First-principles data

r²SCAN on r²SCAN+rVV10 geometries predicts that a surface Zr atom (bonded to 6 O, and to O of the adsorbate; 1.1 Å below the adsorbate-free surface's top heavy atom) beside the adsorbed product of the step O-Hf(NMe2)3* + H2O → O-Hf(NMe2)2(OH)* + HNMe2 (earlier: Hf(NMe2)4 binds at O-H and loses NMe2 as HNMe2) on OH-terminated m-ZrO2(001) (7.5 bridging OH nm⁻²) (areal coverage of 0.93 per square nanometer) (remark: the product may have lower forms) has an initial-state Bader charge of Zr (no core hole) of 2.67 e and a Bader charge on Zr in the core-hole state, including the charge of the hole of 2.72 e.

r²SCAN gives the Zr_Ta defect in tetragonal Ta4N5 (#87) a Bader charge on Zr of 2.14 e, an atomic magnetic moment of zirconium of 0 μB, a V_rel of 3.7 Å³ and a minimum Zr-N distance of 2.15 Å.

r²SCAN+rVV10 predicts that Zr adatom on a free-standing InSe monolayer containing a single top-layer Se vacancy (adsorption site on approach from below) has a Bader charge of Zr of 1.61 e, a Hirshfeld atomic spin moment, Zr of 0.00 μB, a net spin moment of 0.0 μB, a minimum Zr–Se distance of 2.51 Å and a minimum Zr–In distance of 2.84 Å.